{"formula": "Al1 B1 N1 P1", "sg": "P3m1", "case": "(101̄0) face", "xc": "r2SCAN meta-GGA", "surface energy γ [J/m²]": 1.29}
{"formula": "La4Si2O8NF", "sg": "P21", "case": "(011) surface", "xc": "r2SCAN meta-GGA", "remark": "may be polar", "surface energy γ [J/m²]": 1.06}
{"formula": "Tc1 Zr1", "sg": "Pm3̄m", "case": "(210) face", "xc": "r2SCAN meta-GGA", "surface energy γ [J/m²]": 2.53}
{"formula": "Ti1 W7", "sg": "P4/mmm", "case": "(312) face", "xc": "r2SCAN meta-GGA", "surface energy γ [J/m²]": 3.66}
{"formula": "HfNb₄C₃NH", "sg": "Cm", "case": "(103) face", "xc": "GGA-PBEsol", "surface energy γ [J/m²]": 1.94}
{"formula": "Pt6Al3Ge2Si", "sg": "P21", "case": "(20-1) surface", "xc": "r2SCAN meta-GGA", "surface energy γ [J/m²]": 1.54}
{"formula": "As1 Ir1 Se1", "sg": "Pca2₁", "case": "(010) face", "xc": "r²SCAN+rVV10", "surface energy γ [J/m²]": 1.48}
{"formula": "Li1 O3 Ta3", "sg": "Pm3̄m", "case": "(100) face", "xc": "r2SCAN meta-GGA", "surface energy γ [J/m²]": 1.28}
{"formula": "Ca1 Lu1 Si2", "sg": "Pmmn", "case": "(001) face", "xc": "r2SCAN meta-GGA", "surface energy γ [J/m²]": 0.54}
{"formula": "N3 Sc1 Ti5", "sg": "Pmn2₁", "case": "(310) face", "xc": "r2SCAN meta-GGA", "surface energy γ [J/m²]": 2.52}
{"formula": "Zr3Ni", "sg": "Pnma", "case": "(120) surface, no spin", "xc": "r2SCAN meta-GGA", "surface energy γ [J/m²]": 1.87}
{"formula": "corundum-type Ti2O3", "sg": "R-3c", "case": "(11-23) surface", "xc": "r2SCAN meta-GGA", "surface energy γ [J/m²]": 1.57}
{"formula": "Ge2ON2", "sg": "Imm2", "case": "(051) surface", "xc": "r²SCAN+rVV10", "remark": "may be polar", "surface energy γ [J/m²]": 1.91}
{"formula": "Zn4InAsSe4", "sg": "P1", "case": "(2-10) surface", "xc": "r²SCAN+rVV10", "surface energy γ [J/m²]": 0.58}
{"formula": "Ca1 Fe4 P2", "sg": "P4₂/mnm", "case": "(221) face", "xc": "r2SCAN meta-GGA", "surface energy γ [J/m²]": 1.41}
{"formula": "Ag8 Ga6 Hg1 Mg16 Pb1 S32", "sg": "P4̄2m", "case": "(001) face", "xc": "r2SCAN meta-GGA", "remark": "may be polar", "surface energy γ [J/m²]": 0.73}